Computed values

Calculations on COF2 leaving F3Si-OCF3 with B3LYP-D4 (Psi4) yield a reaction energy of -0.229 eV.
Calculations on CF3COF leaving F3Si-OCF2CF3 with ωB97M-V (Psi4, def2-TZVPD) yield a reaction energy of -0.094 eV.
Calculations on the reaction of F(HO)₂Si-OSiH₃ with two HF molecules with ωB97M-V (PySCF) yield a reaction energy of -0.127 eV.
With CCSD(T) at the basis limit, we obtain for the reaction of HF with the (HO)₂Si unit of an F-terminated Si₂O₂ ring a reaction energy of -1.807 eV.
With ωB97M-V (PySCF, basis: jun-cc-pV(Q+d)Z), we obtain for the reaction HF + H₃Si–OSiH₃ → products a reaction energy of -0.204 eV.
Calculations on the reaction of two HF with F(HO)2Si-OSiF3 with ωB97M-V (PySCF) yield a reaction energy of -0.144 eV.
With CCSD(T) at the basis limit, we obtain for the reaction of HF with the F₂Si unit of an F-terminated Si₃O₃ ring a reaction energy of -0.524 eV.
With MP2 (PySCF, basis: jun-cc-pV(Q+d)Z), we obtain for the expulsion of CO₂ from F₂(HO)Si–OCOF a reaction energy of -1.194 eV.